Simulation summary

ordered CdS0.2Se0.8 (I-4m2); DFT-PBEsol; elastic Debye temperature θD: 188.5 K